First-principles data

Rh3Pr2Ge(11-23) slab (R-3m) / DFT (r2SCAN) / E_vac − E_F 3.22 eV
potassium trichlorocadmate (KCdCl3) (Pnma), (010) face / r²SCAN+rVV10 / surface formation energy 0.42 J m⁻²
praseodymium vanadate (PrVO4) (I4_1/amd) / DFT (r2SCAN) / density 4.77 g/cm3 / signed distance to the hull of all other phases (positive above) -255 meV per atom [experiment: density 4820 kg/m³]
Mo2V2C3 (C2/m) / DFT (r2SCAN) / volume 10.6 Å3/atom
HfSeS (P3m1) / G0W0 with spin-orbit coupling / computed energy gap 1.67 eV
Ti15GeO32 (P-4m2) / r²SCANh / net spin moment 0.00 Bohr magnetons per atom
Mg2GeS4 (Pnma) / DFT (r2SCAN) / volume 20.5 Å3/atom
CuInSiSe4 (I-4) / DFT (r2SCAN) / ε_elec from r2SCAN 7.56
ZrBeSi (P63/mmc) / DFT (r2SCAN) / net spin moment 0.00 Bohr magnetons per atom
Zr2MnN3 (Immm), non-spin-polarized / DFT (r2SCAN) / density 7.12 g/cm3 / atomization energy per atom 6.20 eV atom⁻¹ / Fermi-level density of states 0.29 per eV per atom
lead sulphide (PbS) (Cmcm), (010) face / r²SCAN+rVV10 / ionisation energy 4.57 eV [experiment: PbS (Fm-3m): ionisation energy 5 eV (photoemission threshold)]
LaP7(21-2) slab (P2_1/c) / r²SCAN+rVV10 / ionisation energy 4.86 eV
Ca2YW2O12As (I4_1/a) / r²SCAN+rVV10 / elongation of the Wulff shape 1 / flatness of the Wulff construction 1.47 / relative area of the most exposed facet family in the Wulff construction 36 % / mean specific surface energy of the Wulff polyhedron 0.96 J m⁻² / ΔE_f (5 nm particle) -2.746 eV atom⁻¹ / Wulff shape sphericity Ψ 0.912
Cr7PtN16 (Amm2) / DFT (r2SCAN) / net spin moment 0.08 Bohr magnetons per atom
Cr7Nb6(01-15) slab (R-3m) / DFT (r2SCAN) / surface formation energy 2.54 J m⁻²
La3Nd2Sn4 (P21/c) / r²SCAN+rVV10 (remark: 4f moments left out; the magnetic order is undecided) / largest site-resolved magnetic moment 0.11 Bohr magnetons / saturation magnetization 0.03 T / spin polarization ratio at the Fermi energy (absolute value) 23 %
Mg2ZnSeS2 (Cmc21) / r²SCAN+rVV10 / net spin moment 0.00 Bohr magnetons per atom
Sc15Bi16TlO48 (R3) / DFT (r2SCAN) / density 7.45 g/cm3 / signed distance to the hull of all other phases (positive above) 30 meV per atom / atomization energy per atom 5.39 eV atom⁻¹
WSe2 (P63/mmc), I on Se's site / the study of a defect in HSE06 (in r²SCAN+rVV10's lattice) / HSE06 donor ionization energy 0.22 eV / HSE06 energy separation between the deepest defect level and the nearest band edge 0.22 eV
BiTmSr2O6 (P2_1/c) / hybrid DFT (HSE06) (remark: 4f levels left out) / computed energy gap 3.79 eV
K6OI4 (R-3c) / DD-r²SCANH with spin-orbit coupling / computed energy gap 4.88 eV
lutetium(III) oxide (Lu2O3) (Ia-3) / r²SCAN+rVV10 / net spin moment 0.00 Bohr magnetons per atom
GdLiS2 (R-3m) / hybrid DFT (HSE06) / computed smallest direct band-gap energy E_g,dir 3.55 eV / computed E_gap with SO coupling 2.45 eV
MgY2Ge2(211) slab (P4/mbm) / DFT (r2SCAN) / E_vac − E_F 3.56 eV
thallium calcium bromide (TlCaBr3) (Cmcm) / r²SCAN+rVV10 / density 5.07 g/cm3 / signed distance to the hull of all other phases (positive above) -22 meV per atom / atomization energy per atom 3.59 eV atom⁻¹
Sr3Ge2O7 (P2_1/c) / hybrid DFT (HSE06) / computed smallest direct band-gap energy E_g,dir 5.29 eV / computed E_gap with SO coupling 5.29 eV
Al4CdP4Se (R3m) / DD-r²SCANH with spin-orbit coupling / bandgap difference (lowest direct − fundamental, DD-r2SCANH) 0.90 eV
scheelite-type yttrium orthoarsenate (I4_1/a) / hybrid DFT (HSE06) / computed smallest direct band-gap energy E_g,dir 6.14 eV
nickel chlorostannate (NiSnCl6) (P-31c), (0001) face / HSE06, as a correction to r²SCAN+rVV10 / HSE06 ionisation potential (IP) 8.56 eV / electron affinity χ of the lowest-energy surface calculated with HSE06 4.43 eV
TiMoTc (Cmcm), (021) surface / r²SCAN+rVV10 / surface formation energy 3.51 J m⁻²
tetratantalum hafnium pentacarbide (HfTa4C5) (I4/m), (001) face, slab: large / the study of adsorption in BEEF-vdW (on RPBE's structures) / σ_BEEF-vdW(ΔE_ads(O)) 0.44 eV
Ba5Zn5In (P-6m2), (10-11) surface / DFT (r2SCAN) (remark: perhaps lowered by a distortion) / surface formation energy 0.50 J m⁻²